DFT results

DFT (r2SCAN) gives YFeC [Pnma] a formation energy from the elements of -0.13 eV/atom. DFT (r2SCAN) gives V₅B₆ [Cmmm] a formation energy from the elements of -0.89 eV/atom. DFT (r2SCAN) predicts that Fe₂OsAl [F4̄3m] has a formation energy from the elements of -0.15 eV/atom. DFT (r2SCAN) gives PtThO [P4/nmm] a formation energy from the elements of -2.57 eV/atom. DFT (r2SCAN) gives ordered Sr₂Hf₀.₅Ti₀.₅O₄ [Cmmm] a formation energy from the elements of -3.39 eV/atom. DFT (r2SCAN) gives NaCl-type PdC a formation energy from the elements of 1.46 eV/atom. DFT (r2SCAN) predicts that Mg₃InN₃ [P2₁/c] has a formation energy from the elements of -0.64 eV/atom. r2SCAN+rVV10 predicts that ZrSnS4 [Imma] has a formation energy from the elements of -1.09 eV/atom. DFT (r2SCAN) predicts that ordered MnSn₀.₅Ge₀.₅ [P2₁] has a formation energy from the elements of 0.03 eV/atom. r2SCAN+rVV10 predicts that HfMo₂O₅ [C2/c] has a formation energy from the elements of -2.61 eV/atom. r2SCAN+rVV10 gives YAgTa₂Te₆ [P6₃/mcm] a formation energy from the elements of -0.41 eV/atom. DFT (r2SCAN) predicts that ZnHfN [Pmma] has a formation energy from the elements of -1.21 eV/atom. r2SCAN+rVV10 gives AgGa [Pm3̄m] (no spin) a formation energy from the elements of 0.13 eV/atom. DFT (r2SCAN) predicts that V2NiH6 [P21/m] has a formation energy from the elements of -0.16 eV/atom. DFT (r2SCAN) gives AcScHfO₅ [Pbam] a formation energy from the elements of -3.80 eV/atom. DFT (r2SCAN) gives monoclinic GaAlO₃ [C2/m] a formation energy from the elements of -2.70 eV/atom. DFT (r2SCAN) predicts that Ba₂AgO₃ [Immm] (no spin) has a formation energy from the elements of -2.04 eV/atom. r2SCAN+rVV10 gives Fe₂Ni₂PdAs₄ [P4/mmm] a formation energy from the elements of -0.06 eV/atom. DFT (r2SCAN) gives AlTa₃N₆ [P2₁/c] a formation energy from the elements of -1.23 eV/atom. DFT (r2SCAN) predicts that KLaNiN₂ [C2/m] has a formation energy from the elements of -0.65 eV/atom. r2SCAN+rVV10 gives BiIrO₃ [Pnma] a formation energy from the elements of -0.98 eV/atom. r2SCAN+rVV10 predicts that CuSe₄S₂Br₂ [P1̄] has a formation energy from the elements of -0.11 eV/atom. DFT (r2SCAN) gives Be₄BP [R3̄m] a formation energy from the elements of -0.13 eV/atom. r2SCAN+rVV10 predicts that LaAg₃SnO₅ [P1̄] has a formation energy from the elements of -1.51 eV/atom. r2SCAN+U gives Na₄MnO₄ [P1̄] a formation energy from the elements of -1.73 eV/atom. DFT (r2SCAN) gives SrSc2O4 [Cmcm] a formation energy from the elements of -3.62 eV/atom. r2SCAN+rVV10 gives Al₂HfSe₅ [P2₁/m] a formation energy from the elements of -1.18 eV/atom. DFT (r2SCAN) gives Li₅BiO [Cmcm] a formation energy from the elements of -1.16 eV/atom. r2SCAN+U gives La₃FeAl₂O₉ [P3̄c1] a formation energy from the elements of -3.40 eV/atom. r2SCAN+rVV10 gives AlHTe [C2/m] a formation energy from the elements of -0.33 eV/atom. DFT (r2SCAN) predicts that Na₃NbO₄ [I4̄3m] has a formation energy from the elements of -2.43 eV/atom. r2SCAN+rVV10 predicts that BiMg₂Se₃F [Pc] has a formation energy from the elements of -1.56 eV/atom.